Computed values

Crystal & Space group & Case & Functional & Remark & net spin moment [μB per atom] & experiment \\
\hline
UAs2 & P4/nmm & (100) surface, 9.8 Å film & GGA-PBEsol & - & 0.5 & - \\
(101) tetragonal MnFe2Ni3 surface & P4/mmm, #123 & 4.8 Å slab & HSE & - & 2.1 & - \\
Mg2MnIBr5 & Cm & - & rVV10 & - & 0.6 & - \\
hexagonal Co6Ge2Si & P-62m, #189 & - & HSE & doubtful: the cell isn't fully relaxed & 1.0 & - \\
orthorhombic Ni4ZnO5 & Immm, #71 & - & HSE & not the ground state & 0.8 & - \\
(110) tetragonal Fe3Pt2Ni surface & P4/mmm, #123 & 5.6 Å slab & r²SCAN & - & 1.9 & - \\
RuCo4Cu4 & I4/mmm & - & r²SCAN & - & 1.0 & - \\
monoclinic VSn3SSe7 & Pm, #6 & sheet, 2-layer stack & HSE06+D3(BJ) & - & 0.1 & - \\
trigonal Li3CeBi2 & P-3m1, #164 & - & GGA-PBEsol & - & 0.2 & - \\
CoV & - & (110) film, thickness ~10 Å, Ru replacing the outermost Co atoms & r²SCAN & - & 0.6 & - \\
orthorhombic GdPd2Si2 & Fmmm, #69 & - & BEEF-vdW & - & 1.4 & - \\
monoclinic MnCo4In3 & C2/m, #12 & - & HSE & - & 1.3 & - \\
(10-10) hexagonal CeAgPb surface & P6_3mc, #186 & 4.2 Å slab & r²SCAN & - & 0.5 & - \\
BaVRuO6 & P312 & - & HSE12 & not the ground state & 0.3 & - \\
Zr3Cr2N5 & C2/m & (100) surface, 13.1 Å film & HSE12s & - & 0.6 & - \\
trigonal Mn9SiGe2 & P-3m1, #164 & - & r2SCAN+rVV10 & - & 2.3 & - \\
monoclinic LiCrGe2O6 & C2/c, #15 & - & HISS & - & 0.3 & - \\
NaCl-type plutonium monoarsenide & - & - & r2SCAN+SOC & - & 2.4 & saturation moment per atom 0.335 μB \\
HfTiVSe6 & Cm & sheet, 1 layer & r2SCAN+D3(BJ) & - & 0.1 & - \\
(11-20) trigonal InMnVF6 surface & P312, #149 & 11.0 Å slab & GGA-PBEsol & - & 0.8 & - \\
KGeVCl6 & P312 & (11-20) surface, 9.8 Å film & TASK & - & 0.2 & - \\
trigonal KRuTeO6 & P312, #149 & - & GGA-PBEsol & not the ground state & 0.3 & - \\
BaTiNiAs2 & - & (100) film, around 12 Å in thickness & HSE & - & 0.1 & - \\
(110) tetragonal CoPdNi2 surface & P4/mmm, #123 & 3.6 Å slab & vdW-DF2 & - & 0.9 & - \\